DFT-r2SCAN predicts that ordered Hf0.2Ti0.8Ir [No. 123] has a reflectance at a wavelength of 450 nm of 54 %, a reflectance at a wavelength of 550 nm of 56 %, a reflectance at a wavelength of 633 nm of 53 % and a reflectance at a wavelength of 650 nm of 52 %.
DFT-r2SCAN gives Sr2Cu2S3 [No. 12] a NN Cu–S separation of 2.36 Å and a NN Sr–S separation of 2.84 Å.
DFT-r2SCAN gives Pd3AgBi [No. 11] a Pd 4d PDOS per atom integrated over occupied states of 9.4, a centre of gravity of the occupied Pd 4d states with respect to the Fermi energy of -2.50 eV, an Ag 4d PDOS per atom integrated over occupied states of 9.8, a centre of gravity of the occupied Ag 4d states with respect to the Fermi energy of -4.66 eV, a Bi 6s PDOS per atom integrated over occupied states of 1.8 and a centre of gravity of the occupied Bi 6s states with respect to the Fermi energy of -11.19 eV.
DFT-r2SCAN predicts that BaMnNiP2 [No. 119] has a NN Mn–P separation of 2.31 Å, a NN Ni–P separation of 2.31 Å and a NN Ba–P separation of 3.38 Å.
r²SCAN+rVV10 gives Fr2HgPo2 [No. 12] an average QTAIM atomic volume of Fr of 47.6 Å³, an average QTAIM atomic volume of Hg of 39.7 Å³ and an average QTAIM atomic volume of Po of 58.0 Å³.
DFT-r2SCAN gives GdBi2O4F [No. 123] an average QTAIM atomic volume of Gd of 13.7 Å³, an average QTAIM atomic volume of Bi of 20.5 Å³, an average QTAIM atomic volume of O of 13.1 Å³ and an average QTAIM atomic volume of F of 18.5 Å³.
DFT-r2SCAN predicts that scheelite-type RbTcO4 has a valence-band separation Ev1 − Ev2 of 0.00 eV.
DFT-r2SCAN gives CeMoN3 [No. 62] a free-carrier plasma energy without interband screening of 3.07 eV, a lowest principal unscreened plasma frequency of 2.91 eV, a lowest plasmon excitation energy of 13.80 eV, an αs (opaque sample) of 54 %, a daylight transmittance of a 10 nm film of 29 % and a width of the hyperbolic region of 0.00 eV.